Simulation summary

formula	symmetry	case	functional	remark	result
MgN2Ta	R-3m	-	r²SCAN	-	average volume per atom 10 A^3/atom
CaLiNb2O6	R3	-	PBEsol	-	magnetic moment 0.0 μB/atom
(0001) GaLiZn surface	P63/mmc	-	r²SCAN	-	surface energy γ 0.6 J m-2
(0001) Na2ScSe4Y surface	R-3m	-	r²SCAN	-	surface energy γ 0.5 J m-2
Chevrel MgMo6S8	-	-	r²SCAN	-	modulus of rigidity (G) 18 GPa; elastic modulus 51 GPa
Cu2O8Sr5	I4/mmm	-	r2SCAN+U	-	calculated smallest direct gap 0.74 eV
(01-15) In2KSb2 surface	R-3m	-	r2SCAN+rVV10	-	work function Φ 3.7 eV
Ga3H2N3Na2	R3m	temperature: 300	Boltzmann equation in r2SCAN	-	average lattice thermal conductivity at room temperature from the Boltzmann transport equation with r2SCAN 22.22 W/m-K; minimum over directions of the r2SCAN lattice thermal conductivity (LTC) at room temperature 5.41 W/m-K; lattice thermal conductivity anisotropy κ_max/κ_min at room temperature (r2SCAN) 5.7; average frequency-normalised phonon broadening at room temperature at the r2SCAN level 1.0 %; r2SCAN BTE coherent share of κ_lat at room temperature 0.63 %
CNZr2	I41/amd	-	r2SCAN, for the best-conducting or the mean polarisation	above a zero of ε1 at 2.05 eV that is too damped to count	energy of the first plasmon for the polarisation of highest conductivity or averaged over polarisations 15.87 eV
CrH3	R-3c	-	r²SCAN	-	modulus of rigidity (G) 31 GPa; elastic modulus 72 GPa
Co3GeSi5	P-3m1	-	r2SCAN, for the best-conducting or the mean polarisation	above a zero of ε1 at 1.89 eV that is too damped to count	energy of the first plasmon for the polarisation of highest conductivity or averaged over polarisations 21.89 eV
CuO3Sc	R3c	-	r2SCAN+U with independent particles and r2SCAN+U's gap, where absorption reaches 1 per μm	by direct transitions alone, 0.16 eV above the indirect gap	photon energy at α = 1 × 10⁴ cm⁻¹ 1.33 eV